First-principles data

Within phonons alone in r2SCAN, at 300 K, InMgNa2 [F-43m] is found to have a r2SCAN electron mean free path at 300 K, including any spin-orbit correction of 11.0 nm and a phonon-limited electrical resistivity at 300 K of 15.05 μΩ cm.

BNbTa3 [Cmcm] (spin-orbit: if heavy) was studied in Eliashberg theory (on r2SCAN's linear response, with PBEsol's spin-orbit correction), where its superconducting critical temperature Tc (isotropic Migdal–Eliashberg, r2SCAN, with any spin–orbit coupling correction) equals 4.2 K, its superconducting transition temperature from anisotropic Eliashberg theory in r2SCAN, including any correction for spin-orbit coupling equals 4.5 K, its EPC constant λ equals 0.70, its Allen-Dynes logarithmic average frequency ωln (r2SCAN, any SOC correction included) equals 14.4 meV, its linear specific heat coefficient γel (r2SCAN, incl. any SOC correction) equals 16.16 mJ/(mol K²) and its intrinsic London penetration depth from r²SCAN, with any correction for spin-orbit coupling equals 43 nm.